Simulation summary

Ba2ScSbS6 (Fm-3m) | PET-OMat-S (machine-learned potential) | formation energy -1.27 eV per atom
Cu2GaAlSe4 (I-4), uniaxial strain ∥ [100]: +1.5% | DFT (PBE) | hole mass (harmonic mean over directions) 0.211 m_e